Simulation summary

[rev-vdW-DF2] dissociation step *Ti(NH)I → *TiI + *NH on the (100) facet of TiN terminated by both N and Ti: Ti-N distance in the transition state (breaking bond) = 4.31 Å, magnitude of the transition state's imaginary frequency (rigid slab) = 17 cm-1, net Bader charge on the adsorbate in the transition state = -0.53 e, zero-point correction to the forward barrier = -0.01 eV